[PBEsol ΔSCF on r2SCAN+rVV10 geometries] amorphous Al2O3 with 7.2 F per nm², surface O atom (bonded to 2 Al, and to Si of the adsorbate; 1.9 Å below the adsorbate-free surface's top heavy atom) beside reacted SiHCl3 (split into Cl2HSi (on O) and Cl (on Al)), coverage 0.90 per nm² (remark: its lab check passed, but had no case like this; one small patch, and a learned potential made the glass; the surface is metastable, as it has a lower form; other products may be lower): core-level O 1s binding energy (from the vacuum level of the adsorbate-free surface, calibrated to one measured line) = 538.62 eV, core-level O 1s binding-energy shift (relative to the substrate's own line) = 0.88 eV
[HSE06 ΔSCF on r2SCAN+rVV10 geometries] hydroxylated monoclinic ZrO2(-111), with 4.5 bridging OH per nm², O atom (bonded to C and Si, and to Zr of the surface; accepting an H bond from O; one of 3 alike) of intact adsorbed Si(nPr)(OMe)3, coverage 0.75 per nm² (remark: its lab check passed, but had no case like this; a bond of the surface opens): core-level O 1s binding energy (from the vacuum level of the adsorbate-free surface, calibrated to one measured line) = 537.42 eV, core-level O 1s binding-energy shift (relative to the substrate's own line) = 2.79 eV
[r2SCAN ΔSCF on r2SCAN+rVV10 geometries] hydroxylated monoclinic HfO2(-111), with 2.3 terminal OH and 2.3 bridging OH per nm², surface O atom (bonded to 3 Hf, and to Zr of the adsorbate; 1.2 Å below the adsorbate-free surface's top heavy atom) beside the adsorbed product of the step O-Zr(NMe2)3* + H2O → O-Zr(NMe2)2(OH)* + HNMe2 (earlier: Zr(NMe2)4 binds at O-H and loses NMe2 as HNMe2), coverage 0.76 per nm² (remark: its lab check passed, but had no case like this; the product may have lower forms): core-level O 1s binding energy (from the vacuum level of the adsorbate-free surface, calibrated to one measured line) = 535.21 eV, core-level O 1s binding-energy shift (relative to the substrate's own line) = 0.00 eV, initial-state part of the O 1s shift (relative to the substrate's own line) = -0.03 eV, final-state (screening) part of the O 1s shift (relative to the substrate's own line) = 0.03 eV
[r2SCAN ΔSCF on r2SCAN+rVV10 geometries] bare (100)-oriented germanium surface with asymmetric dimers in a primitive (2×2) pattern, O atom (bonded to 2 H, and to Ge of the surface) of intact adsorbed H2O, θ = 0.78 nm⁻²: core-level O 1s binding energy (from the vacuum level of the adsorbate-free surface, calibrated to one measured line) = 539.10 eV
[HSE06 ΔSCF on r2SCAN+rVV10 geometries] SnO₂(110) (rutile), hydroxylated, with 4.7 terminal OH/nm² and 4.7 bridging OH/nm², surface O atom (bonded to 2 Sn, and to Sn of the adsorbate; 0.7 Å below the adsorbate-free surface's top heavy atom) beside the adsorbed product of the step O-H* + O-Sn(NMe2)3* → (O)2Sn(NMe2)2* + HNMe2 (earlier: Sn(NMe2)4 binds at O-H and loses NMe2 as HNMe2), θ = 0.78 nm⁻² (remark: its lab check passed, but had no case like this; the product may have lower forms): core-level O 1s binding energy (from the vacuum level of the adsorbate-free surface, calibrated to one measured line) = 536.55 eV, core-level O 1s binding-energy shift (relative to the substrate's own line) = 0.51 eV
[HSE06 ΔSCF on r2SCAN+rVV10 geometries] hydroxylated β-Ga₂O₃(010) (5.8 terminal OH/nm², 5.8 bridging OH/nm²), surface O atom (bonded to 2 Ga, and to Mg of the adsorbate; 1.8 Å below the adsorbate-free surface's top heavy atom) beside the adsorbed product of the step O-H* + MgCp2 → O-Mg(C5H5)* + CpH, θ = 0.73 nm⁻² (remark: its lab check passed, but had no case like this; the product may have lower forms): core-level O 1s binding energy (from the vacuum level of the adsorbate-free surface, calibrated to one measured line) = 535.15 eV, core-level O 1s binding-energy shift (relative to the substrate's own line) = -0.60 eV
[PBEsol ΔSCF on r2SCAN+rVV10 geometries] clean wurtzite ZnO(101̄0), surface O atom (bonded to 2 Zn, and to Si of the adsorbate; 0.2 Å above the adsorbate-free surface's top heavy atom) beside reacted SiH2I2 (split into H2ISi (on O and Zn) and I (on Zn)), θ = 0.75 nm⁻² (remark: its lab check passed, but had no case like this; other products may be lower): core-level O 1s binding energy (from the vacuum level of the adsorbate-free surface, calibrated to one measured line) = 536.61 eV, core-level O 1s binding-energy shift (relative to the substrate's own line) = 0.99 eV
[HSE06 ΔSCF on r2SCAN+rVV10 geometries] α-cristobalite SiO2(101) with 4.9 single silanols per nm², surface O atom (bonded to Si, and to Ru of the adsorbate; accepting an H bond from O; 0.5 Å below the adsorbate-free surface's top heavy atom) beside the adsorbed product of the step O-Ru(C5H5)* + O3 → O-Ru(C5H5O3)* (earlier: RuCp2 binds at O-H and loses Cp as CpH), coverage 0.61 per nm² (remark: its lab check passed, but had no case like this; the product may have lower forms): core-level O 1s binding energy (from the vacuum level of the adsorbate-free surface, calibrated to one measured line) = 536.08 eV, core-level O 1s binding-energy shift (relative to the substrate's own line) = -1.87 eV